Computed values

When CaBi2TiO6 (space group R3, #146) is calculated with r2SCAN, the calculated band gap is 3.29 eV.

We ran PBE0 on EuHCl (space group P4/nmm, #129) (under uniaxial strain of +1% in the [110] direction) and found that its calculated band gap is 2.73 eV.

We ran r2SCAN on BePb2SnTe4 (space group P2/m) and found that its calculated band gap is 0.00 eV.

When RuCo4Ni3 (space group Pmm2, #25) is calculated with BLYP, the calculated band gap is 0.00 eV.

We ran r2SCAN on HfTi3Co2Au2 (space group Cm) and found that its calculated band gap is 0.00 eV.

We ran r2SCAN on WIn2OF5 (space group I4mm) (at 12 GPa) and found that its calculated band gap is 0.00 eV.

When NbTaS2Se2 (space group C2/m, #12) is calculated with HSE06+D3(BJ), the calculated band gap is 0.00 eV.

We ran LDA on Fe3Pt2Pd (space group P4/mmm, #123) (up-up-down spin configuration) and found that its calculated band gap is 0.00 eV.

We ran HSE06 on Ca2BiNbO6 (space group C2/m) and found that its calculated band gap is 2.92 eV.

When CoNi3Cu4 (space group Cmm2) is calculated with HISS, the calculated band gap is 0.00 eV.

When Sn9Si7 (space group P3m1, #156) (+0.75% (0001) biaxial strain) is calculated with TASK, the calculated band gap is 0.00 eV.

When MoAu4Ni3 (space group I4/mmm, #139) (external pressure of 6 GPa) is calculated with PBEsol, the calculated band gap is 0.00 eV.